LAK gives MgCdHg4S6 in Cm a computed band gap of 1.02 eV.
r²SCAN predicts that a (001) film of CaIn2Ir4Ge4 (about 13 Å thick (on the ordered crystal's own axes), with Sn for the outermost Ge) has a computed band gap of 0.00 eV.
HSE12 predicts that V2CdBr6 in C2/m (remark: not the ground state) has a computed band gap of 3.79 eV.
HSE gives tetragonal Mg2ZrTi in P4mm, No. 99 a computed band gap of 0.00 eV.